Calculated properties

[PBE+D3] Zn2Cd2S3Se (P3m1, No. 156), +3.6% [1-100] uniaxial strain, lateral dimensions fixed: me* = 0.12 m_0
[GGA-PBEsol] ReMoTe4 (P-6m2, No. 187), 1.5 GPa: calculated energy gap = 0.00 eV